rhombohedral ordered Hf0.5Zr0.5MoN2 (#160)
functional: PET-OMat-S (machine-learned potential)
average volume per atom: 11.0 Å3/atom

Pb2SrCaTe4 (P2/m)
functional: HSE12
calculated bandgap energy: 2.27 eV